DFT results

When the Al2SeO6 (101) surface in Pnnm is calculated with r²SCAN, the IP is 7.93 eV.
When Ta6Ba3Si4O26 in P-62m is calculated with r²SCAN, the shear modulus is 83 GPa and the modulus of elasticity is 199 GPa.
We ran HSEsol on Ag2SeO4 (silver selenate) in Fddd and found that its net magnetization is 0.00 μ_B/atom.
We ran r²SCAN on NP-SnPtLa and found that its enthalpy of formation is -1.15 eV/atom.
When MnFeGa intermetallic in P6_3/mmc is calculated with r²SCAN, the ρ is 7.50 g/cm3, the formation energy with respect to competing phases is 71 meV atom⁻¹, the atomisation energy per atom is 3.67 eV/atom and the total density of states (TDOS) at EF is 0.22 per eV per atom.
We ran r²SCAN+rVV10 on a (01-15) slab of bismuth selenide (Bi8Se3) in R-3m and found that its workfunction is 4.11 eV.
When calcium magnesium zinc oxide (Ca7MgZn8O16) in Cm is calculated with r²SCANh, the net magnetization is 0.00 μ_B/atom.
We ran r²SCAN on Y17Zr6TiO36 in P1 and found that its ρ is 5.19 g/cm3, its formation energy with respect to competing phases is 86 meV atom⁻¹ and its atomisation energy per atom is 7.18 eV/atom.
When the ScTm7Pb16Sb8O48 (10-1) surface in C2 is calculated with r²SCAN, the specific surface energy is 1.58 J m⁻².
Experimentally, CaMnC2O6 (R-3) has a density of 3.12 g/cm³ (kutnahorite, dolomite type, specific gravity). We ran r²SCAN+U on kutnohorite CaMnC2O6 and found that its ρ is 3.17 g/cm3 and its formation energy with respect to competing phases is -1 meV atom⁻¹.
We ran r²SCAN on CaNb2Ir2 intermetallic in I4/mmm and found that its shear modulus is 55 GPa and its modulus of elasticity is 147 GPa.
We ran r²SCAN+rVV10 on MgAu2Ga in P63/mmc and found that its shear modulus is 43 GPa and its modulus of elasticity is 114 GPa.
When Ba3Ag2S4 in C2/m is calculated with derived from a search for surface states (r²SCAN+rVV10) (remark: may differ on a face or cut of like energy), the fraction of the bulk semilocal band gap retained at the surface is 81 %.
We ran r²SCAN on the (112) surface of W3Ge4 in I4/mmm and found that its specific surface energy is 1.83 J m⁻².
When titanium niobium carbide (TiNb2C2) in C2/c is calculated with r²SCAN, the ρ is 6.64 g/cm3, the formation energy with respect to competing phases is 52 meV atom⁻¹, the atomisation energy per atom is 7.24 eV/atom and the total density of states (TDOS) at EF is 0.66 per eV per atom.
We ran r²SCAN+rVV10 on Rh2AgZn3 in P4/mmm and found that its compression modulus is 162 GPa.